DFT results

According to r2SCAN+SOC, Mg2Sb2Sr in P-3m1, #164 has a SOC-induced split-off energy of the valence band of 0.65 eV, a spin splitting ΔEVB of 0.00 meV, a spin-splitting parameter α of the valence band of 0.00 eV Å, a spin-orbit-induced spin splitting in the conduction band of 0.00 meV and a conduction-band spin-splitting constant α of 0.00 eV Å.
According to r2SCAN+rVV10, RbPaCl5 in C2/c has a calculated band-gap energy of 1.1 eV.
According to DFT (r2SCAN), Heusler Co2NbAl in Fm-3m has an avg. Bader vol. (Co) of 16.0 Å^3, an avg. Bader vol. (Nb) of 13.3 Å^3 and an avg. Bader vol. (Al) of 7.0 Å^3.
At the DFT (r2SCAN) level, NaNpOsO6 in P-31c shows a mn* parallel to the (001) plane of 6.3 m0.
At the DFT (r2SCAN) level, Cs4SrPu3O12 in Im-3m shows a minimum plutonium–oxygen bond distance d_min of 1.89 Å, a minimum strontium–oxygen bond distance d_min of 2.53 Å and a minimum cesium–oxygen bond distance d_min of 3.13 Å.
According to DFT (r2SCAN), Co3CrV2 in Cmmm, #65 has a V 3d electron count per atom (filled states) of 4.0, an occupied V 3d band center relative to the Fermi level of -2.35 eV, a Cr 3d electron count per atom (filled states) of 5.2, an occupied Cr 3d band center relative to the Fermi level of -2.03 eV, a Co 3d electron count per atom (filled states) of 7.7 and an occupied Co 3d band center relative to the Fermi level of -2.79 eV.
According to DFT (r2SCAN), V4Co5As5 in I-4 has a Pugh's ratio B/G of 2.03, a longitudinal speed of sound of 6.35 km/s, a shear-wave speed cs of 3.46 km/s, a Debye sound velocity vD of 3.86 km/s, a Debye temperature θD of 473 K and a glass limit of κ_lat of 1.3 W/m-K.
At the r2SCAN+rVV10 level, GaRb2Sb2 in Pnma, #62 shows a hole effective mass along [100] of 0.97 m0, a hole effective mass along the c axis of 4.4 m0 and a b-axis hole effective mass of 9.5 m0.
At the hybrid DFT (HSE06) level, BBaIr2P in I4mm, #107 shows a calculated band-gap energy of 0.0 eV.
According to DFT (r2SCAN), Ba3VO6 in Cmc21 has an effective mass of electrons along the crystallographic c axis of 0.34 m0, a me* along a of 22 m0 and an electron effective mass along the b axis of 24 m0.
According to DFT (r2SCAN), sodium antimony disulfide (NaSbS2) in C2/m, #12 has a Sb NQCC (absolute value) of 319 MHz and a frequency of the uppermost Sb NQR line of 95.7 MHz.
According to r2SCAN+rVV10, BiFrKNa in P-3m1, #164 has a conduction-band density-of-states effective mass of 0.095 m0, an effective DOS Nc (T = 300 K) of 7.3e+17 per cm³, an energy separation to the next conduction band of 1.77 eV, an effective mass (holes) of 2.5 m0, a valence-band density-of-states effective mass of 4.1 m0 and an effective density of states in the valence band at 300 K of 2.1e+20 per cm³.
At the DFT (r2SCAN) level, AlGa3Hf4 in Pmm2, #25 shows a Re(ε) at 633 nm of -0.35 and an imaginary dielectric function ε2(633 nm) of 14.
At the DFT (r2SCAN) level, As3Ca2NiPd4 in P-4m2, #115 shows a PDOS(EF) of calcium 3d orbitals per eV per atom of Ca of 0.28, a PDOS(EF) of nickel 3d orbitals per eV per atom of Ni of 1.47, a PDOS(EF) of palladium 4d orbitals per eV per atom of Pd of 0.40, a PDOS(EF) of arsenic 4s orbitals per eV per atom of As of 0.043 and a PDOS(EF) of arsenic 4p orbitals per eV per atom of As of 0.53.
According to DFT (r2SCAN), CaSe3Y2 in P-3m1, #164 has an elastic constant C11 of 113 GPa, an elastic constant C12 of 46.0 GPa, an elastic constant C13 of 50.5 GPa, an elastic constant C33 of 109 GPa, an elastic constant C44 of 56.1 GPa and an elastic constant C14 of 24.5 GPa.
According to DFT (r2SCAN), Fr2NaYbF6 in Fm-3m has a minimum ytterbium–fluorine bond distance d_min of 2.15 Å, a minimum sodium–fluorine bond distance d_min of 2.40 Å and a minimum francium–fluorine bond distance d_min of 3.22 Å.